Computed values

With PBEsol, we obtain for InGaV2O8 (C2/m) a Voigt–Reuss–Hill shear modulus of 49.23 GPa, an E_Hill of 125.2 GPa, a highest phonon frequency at q = 0 for the cell used in the calculation of 942.9 cm⁻¹, an alloy formation enthalpy from the Cmcm parent compounds InVO4 and GaVO4 of -0.958 meV atom⁻¹, a Poisson's ratio from the Hill-averaged bulk and shear moduli of 0.272 and a longitudinal acoustic velocity (polycrystalline average) of 5.859 km/s.

With r2SCAN+D3(BJ), we obtain for PdAgC4N4 (Cmcm, no. 63) a density of 3.027 g/cm3, a mean nearest-neighbour (NN) spacing of 1.334 Å, a lattice parameter a of 10.48 Å and an average of the 4 shortest interatomic distances from the Pd site of 1.980 Å.

Calculations on Ta2Si (P-3m1, no. 164) (biaxial ε∥ = -1%, (10-10) plane) with HSE06 yield a theoretical energy gap of 0.00 eV. When unstrained Ta2Si (I4/mcm) is measured, the band gap is 0 eV (metallic, no gap).

Calculations on Ba2WO5 (Pnma, no. 62) (+3% axial strain in the [001] direction) with r2SCAN yield a lowest q = 0 optical phonon frequency ν_opt (minus sign if imaginary) of 43.62 cm⁻¹, an orientationally averaged electronic relative permittivity εr,∞ of 4.194 and a direction-averaged n(0) of 2.048.

Calculations on body-centered cubic K (biaxial ε∥ = +2%, (001) plane) with LDA yield a basal-plane resistivity scaling figure of merit (ρ0λ) of 23.05 10⁻¹⁶ Ω m², a ρλ figure of merit for c-axis transport of 23.03 10⁻¹⁶ Ω m², a total energy per atom referenced to zero strain of 1.325 meV atom⁻¹ and an average in-plane stress (σxx + σyy)/2 (tensile > 0) of 0.182 GPa.

Calculations on SrCa2Sb2 (P-3m1, no. 164) with HSE06 yield a theoretical energy gap of 1.76 eV.

Calculations on Sc2AgZn (P4/mmm) with PBEsol yield a Debye temperature from elastic constants of 335.3 K.

Calculations on HfTeSe (C2/m, no. 12) (biaxial ε∥ = +1.5%, (100) plane) with r2SCAN+D3(BJ) yield a total energy per atom referenced to zero strain of 4.425 meV atom⁻¹ and an average in-plane stress (σxx + σyy)/2 (tensile > 0) of 1.664 GPa.

With SevenNet-l3i5 (machine-learned potential), we obtain for CaRhAl5 (P4/mmm) a heat of formation of -0.49 eV atom⁻¹.

With HSE06, we obtain for SrAg5In (I-4m2, no. 119) a theoretical energy gap of 0.00 eV.

With PBEsol, we obtain for YAgSSe (R-3m, no. 166) a bulk modulus K of 71 GPa.

Calculations on HfSnS4 (P-3m1, no. 164) (biaxial ε∥ = +1.5%, (0001) plane) with rev-vdW-DF2 yield a theoretical Eg (direct) of 1.591 eV.